## one Cs atom on a substrate-free GaSe single layer with an isolated Se vacancy in the uppermost Se plane, adatom binding site reached from the lower side
r2SCAN+rVV10 results
Bader charge on the Cs atom: 0.89 e
m_Hirshfeld(Cs): 0.00 μB
net magnetic moment (spin): 1 μB
shortest cesium–selenium distance: 3.54 Å

## amorphous ternary oxide containing gallium and zinc in a mole ratio of 5 to 1, O atom (bonded to 3 Ga; 3.53 Å from the defect) (the lower in coupling of 2 such) at interstitial H (charge -1; as a hydroxyl; nearest metals Ga at 2.4 Å, Ga at 2.6 Å, Ga at 2.7 Å, Zn at 3.0 Å and Ga at 3.2 Å)
r²SCAN results
remark: such values missed their lab check; a learned potential made the glass; metals trap two of the electrons
¹⁷O C_Q: 4.87 MHz
EFG tensor asymmetry: 0.55